Calculated properties

compound & space group & functional & result \\
\hline
cubic ScMgPdPt & F4̄3m & DFT-r2SCAN & states at the Fermi level per eV per atom of its element (Sc 3d) 0.80; states at the Fermi level per eV per atom of its element (Pd 4d) 0.17; states at the Fermi level per eV per atom of its element (Pt 5d) 0.24 \\
Ag2Te2O7 & Imma & DFT-r2SCAN & colour CIELAB (L*) 45; colour CIELAB (a*) -3; colour CIELAB (b*) -1; colour CIELAB (C*) 3 \\
orthorhombic WMoFeB₂ & Imm2 & DFT-r2SCAN & resistivity times mean free path along worst axis 19.8 ×10⁻¹⁶ Ω m² \\
monoclinic NaAlTi₃O₈ & Cm & DFT-r2SCAN & electron density of states mass 5.1 m_e; effective density of conduction states at 300 K 2.9e+20 per cm³; distance to the next conduction band 0.24 eV; hole mass 4.1 m_e; hole density of states mass 5.5 m_e; effective density of valence states at 300 K 3.2e+20 per cm³ \\
orthorhombic Fe₅Rh₃ & Cmmm & DFT-r2SCAN & magnetisation 2.07 T; spin polarisation at Fermi level -40 % \\
tetragonal CaPd₁₅Bi₄ & P4/mmm & DFT-r2SCAN & calculated band gap 0.00 eV \\
Sc2Mg2Zn15 & R-3m & DFT-r2SCAN & quadrupole coupling size (Mg) 0.627 MHz; highest NQR line (Mg) 0.188 MHz \\
rhombohedral Cs₃Au₃As₂ & R3̄m & r2SCAN+rVV10 & volume 32.3 Å³/atom \\